DFT-HSE06 run on N_Se in the top Se plane paired with the nearest-site N_Se in the bottom plane of free-standing ML 2H-MoSe2 (remark: such sites, shapes and spins missed their lab check) finished: net spin moment (charge 0) = 0.0 μB, net spin moment (charge -1) = 1 μB, net spin moment (charge -2) = 0.0 μB
ωB97M-V/SMD//B3LYP-D4 run on the third transition state in the aqueous cleavage of the Si-O bond of Si-OH at a corner of the cube Si8O12, whose other corners bear H (a cluster model of SiO2) by water, 3 further explicit waters, in pure water, associative path; at this point: 2 H transfers finished: Si-O Wiberg bond order (bond to the leaving group) = 0.53, intrinsic atomic orbital charge on the central Si = 1.87 e, intrinsic atomic orbital charge on the leaving O = -0.86 e
BEEF-vdW on rev-vdW-DF2 geometries run on bare GeO2(110) in the rutile structure, ordered monolayer of the thiol C8H18S (R-SH → RS* + H*, R = octyl, H* on a surface anion) (remark: not checked against measurements; sensitive to the slab's thickness; a small difference, which magnifies errors) finished: reaction energy per added molecule (on going from 2.80 to 3.74 per nm², negative if favourable) = 0.0 eV
HSE06 on r2SCAN+rVV10 geometries run on polar o-Hf0.5Zr0.5O2 with 12.5% of the cations replaced by Ho and 3.12% of the O sites left vacant as compensation, zero stress, single Hf14Zr14Ho4O62 SQS, homogeneous polarization switching via the tetragonal phase (remark: not checked against measurements; the reversed state isn't stable) finished: barrier to reach the tetragonal phase = 21.6 meV per formula unit
PBEsol on HSE06 geometries run on 4H-carborundum in P6_3mc, hexagonal, P-Mg pair (P_Si–Mg_Si), 4H polytype, charge 0, spin 1/2, on the quasi-cubic site of Si and the quasi-cubic site of Si, about C1 symmetry, nucleus: Si with 4 C at 1.85 to 1.89 Å, 1.85 Å from the atom with the most spin finished: net spin on the atom (in its Voronoi cell) = 0.005 electrons
ωB97M-V//ωB97X-D3(BJ) run on oxidative addition of HBr to Ir(acac)(CO)2 to form IrH(acac)Br(CO)2 in the gas phase, acac: acetylacetonate finished: Eckart tunneling factor at the highest transition state (100 °C) = 1.2, Eckart tunneling factor at the highest transition state (200 °C) = 1.1, Eckart tunneling factor at the highest transition state (300 °C) = 1.1, Eckart tunneling factor at the highest transition state (400 °C) = 1
PBEsol with spin–orbit coupling + Landauer transport run on Ru solute at the Σ9 (114)[1-10] STGB in bcc W, on W sites, solute coverage 4.69 atoms/nm² (remark: the same calculation in r2SCAN missed its lab check on pure metals' clean boundaries; the functionals differ widely on the added resistance; may not be converged) finished: specific resistance added to the clean boundary's = -0.14 fΩ m², specific resistance = 1.46 fΩ m², mean electron reflection probability = 54.0 %, Landauer conductance per area = 0.3708 ×10¹⁵ S/m²
DFT-r2SCAN run on a-InGaO (In:Ga = 1:5), 13 O atoms (those within 4 Å of the defect) at an O vacancy (charge 0; the missing O was bonded to 3 Ga; nearest metals Ga at 1.4 Å, Ga at 1.7 Å, Ga at 2.1 Å, Ga at 3.1 Å and Ga at 3.6 Å) (remark: not checked against measurements; a learned potential made the glass) finished: mean initial-state O 1s binding-energy shift (relative to the same atoms without the defect) = 0.07 eV
r2SCAN+rVV10 run on hydroxylated α-Al2O3(0001) surface with 15.3 bridging OH groups per nm², C atom (in a molecule with no bond to the surface; bonded to 2 H, O and C; one of 4 alike) of intact adsorbed Si(OEt)4, adsorption density 0.73 nm⁻² finished: bond length C-H = 1.09 Å, bond length C-O = 1.45 Å, bond length C-C = 1.51 Å, height above the adsorbate-free surface's top heavy atom = 3.0 Å
binary-encounter-Bethe (BEB) theory on G0W0 levels//ωB97X-D3(BJ) run on gaseous TiCl2Br, name: bromodichlorotitanium (remark: not checked against measurements) finished: total electron-impact ionization cross section at 70 eV = 14.3 Å², total electron-impact ionization cross section at 100 eV = 13.7 Å², total electron-impact ionization cross section at 200 eV = 10.6 Å², total electron-impact ionization cross section at 500 eV = 6.10 Å², total electron-impact ionization cross section at 1000 eV = 3.67 Å²
one-shot HSE06 on r2SCAN+rVV10 orbitals and geometries run on unsupported (001) nanosheet comprising 6 cationic layers of antipolar Pbca-ZrO2, indexed to 10.1 Å × 5.3 Å × 5.1 Å, uncovered surfaces, 1 Ti for Zr per 53 Å² of cell area, dopants mid-slab (remark: not checked against measurements; the k-mesh can miss a band edge) finished: ionisation energy (face with the higher vacuum level) = 7.74 eV, ionisation energy (face with the lower vacuum level) = 7.72 eV, electron affinity (face with the higher vacuum level) = 2.90 eV, electron affinity (face with the lower vacuum level) = 2.87 eV, calculated band gap (counting any surface states) = 4.84 eV
PBEsol ΔSCF on r2SCAN+rVV10 geometries run on bare RuAl(110) surface, Pt atom (bonded to 4 C, and to 2 Ru and Al of the surface) of intact adsorbed Pt(MeCp)Me3, adsorption density 1.00 nm⁻² (remark: its lab check passed, but had no case like this; partly dissociated, with a bond stretched by over 18%; its calibration, in a metal, may not carry over; at best metastable, as a reacted form is lower; less sure for a transition metal in a compound) finished: core-level Pt 4f7/2 binding energy (from the Fermi level, calibrated to one measured line) = 72.19 eV
r2SCAN+rVV10 run on shorted metal-insulator-metal capacitor with RuAl(110) electrodes and a wurtzite AlN(0001) dielectric, 8 cation planes thick, CsCl-type RuAl strained to fit the film, abrupt single-domain model, polarized from bottom to top, with one N vacancy in the outermost layer at the top interface, one per 83 Å², neutral cell, planes counted from the interface that the polarization points away from (remark: not checked against measurements; the electrode is strained by up to 6.2%; an electrode reconstructed) finished: out-of-plane polar cation-anion offset in cation plane 7 = 0.57 Å, out-of-plane polar cation-anion offset in cation plane 8 = 0.72 Å
DFT-PBEsol run on diffusion of fluorine along the Σ3 (112)[1-10] symmetrical tilt grain boundary in face-centered cubic rhodium (remark: the same calculation in r2SCAN missed its lab check) finished: activation energy including any defect formation (along [1-10]) = 0.79 eV, activation energy including any defect formation (along [11-1]) = 2.54 eV, activation energy in the easiest direction minus the bulk's = -1.68 eV, activation energy in the easiest direction minus the bulk's, plus the segregation energy = -2.71 eV
harmonic transition-state theory on rev-vdW-DF2 run on the reaction Si3H8* → SiH3SiHSiH3* + H* on Si-terminated Mo3Si(110) precovered with 7.4 Br per nm², 1.35 nm² cell (remark: this method missed its lab check on clean surfaces' barriers; the saddle has no imaginary mode on a rigid slab) finished: log10 of the reaction probability per collision from the gas (300 °C, if the layer doesn't block it) = -11.7
G0W0@ωB97X-D3(BJ)//ωB97X-D3(BJ) run on gaseous AlH2Me, name: dihydrido(methyl)aluminium (remark: not checked against measurements) finished: binding energy of occupied level 2 (counted from the highest, with levels of like energy grouped) = 11.2 eV, binding energy of occupied level 3 (counted from the highest, with levels of like energy grouped) = 14.2 eV, binding energy of occupied level 4 (counted from the highest, with levels of like energy grouped) = 14.4 eV, binding energy of occupied level 5 (counted from the highest, with levels of like energy grouped) = 22.2 eV
DD-PBE0 on HSE06 geometries run on wurtzite aluminium nitride, Ta dopant on an Al site (Ta_Al), charge 0, spin 1, about C3v symmetry, nucleus: Al with 4 N at 1.89 to 1.97 Å, 4.62 Å from the atom with the most spin finished: quadrupole coupling eQVzz/h of ²⁷Al = 5.83 MHz, net spin on the atom (in its Voronoi cell) = 0.003 electrons
r2SCAN+rVV10 run on (101) surface of α-cristobalite SiO2 with 4.9 Q³ silanols/nm², loss peak (mostly the antisymmetric deformation of CH3 bonded to C) in the infrared difference spectrum (after less before, reacting groups only, field normal to the surface, 20 cm-1 line width) of the step O-Ru(EtCp)* + N2H4 → O-Ru(NHNH2)* + EtCpH (earlier: Ru(EtCp)(dmpd) binds at O-H and loses dmpd as Hdmpd; dmpd = 2,4-dimethylpentadienyl), 1.6 nm² surface cell (remark: such values missed their lab check in r2SCAN+rVV10; the product may have lower forms) finished: harmonic wavenumber = 1486 cm-1
DD-PBE0 on HSE06 geometries run on monoclinic hafnium dioxide, W-Al pair (W_Hf–Al_Hf), charge -2, spin 3/2, about C1 symmetry, nucleus: Al with 6 O at 1.86 to 2.18 Å, part of the defect, 3.79 Å from the atom with the most spin finished: quadrupole coupling eQVzz/h of ²⁷Al = 3.52 MHz, net spin on the atom (in its Voronoi cell) = 0.004 electrons
harmonic transition-state theory on rev-vdW-DF2 run on dissociation of adsorbed HI into adsorbed H and I on Ru(0001) with 2.9 preadsorbed PF3 per nm², supercell area of 1.02 nm² (remark: this method missed its lab check on clean surfaces' barriers; any barrier to entering the layer is left out; the saddle is mainly another motion than the bond's breaking) finished: log10 of the reaction probability per collision from the gas (300 °C, if the layer doesn't block it) = 0.0
RPBE on r2SCAN geometries run on tantalum mononitride in P-62m, hexagonal, In diffusing by the vacancy mechanism, replacing tantalum, with a tantalum-site vacancy as its partner (remark: the same calculation in r2SCAN missed its lab check; may not be converged with the cell's size) finished: activation energy of diffusion at a fixed vacancy concentration = 4.45 eV
r2SCAN+rVV10 run on orthorhombic (Pca2_1) HfO2(001) ferroelectric capacitor with Mo(110) electrodes at zero bias, 8 cation planes thick, bcc Mo strained to fit the film, abrupt single-domain model, polarization counted from cubic fluorite, with 1/2 O removed and 1/2 N added for each outermost cation at its top interface, at the bottom electrode (remark: this method missed its lab check; includes any change in the interface's bonding) finished: change in the electron barrier on polarization switching (pointing away from the electrode minus toward it) = -0.55 eV, effective screening length = -0.045 Å
LAK on r2SCAN geometries run on hexagonal InN (P63mc) with Te substituting for 6.25% of the N atoms (2.0×10²¹ cm⁻³), periodic neutral impurities, r2SCAN lattice of the undoped host, spin-orbit coupling neglected (remark: not checked against measurements) finished: band velocity relative to the undoped band's (corrected for the array's band folding, at the Fermi surface) = 0.97, spectral weight kept by the unfolded band (at the Fermi surface) = 77 %, share of the band on Te (at the Fermi surface) = 1.3 %, share of the band on the replaced atom before doping (at the Fermi surface) = 3.7 %
DFT-HSE06 run on O vacancy near the SiO2/Si0.75Ge0.25(110) interface, Si0.75Ge0.25 coherently strained to Si, d = 2.4 Å from interface 1 into a-SiO2, local coordination 2 × Si (remark: one site in one model; one charge is only metastable; not converged with the cell's size; this method missed its lab check; includes rebonding) finished: mass-weighted displacement ΔQ between the charge states (+2/0) = 17.6 amu^½ Å